Calculated properties

Task: estimate the CCSD(T)//ωB97X-D3(BJ) result for the electron-attachment-induced cleavage of vapor-phase ZrCl3(NCO) into neutral ZrCl2(NCO) and the atomic chlorine anion (remark: not checked against measurements).
Answer: thermochemical threshold energy at 0 K 1.42 eV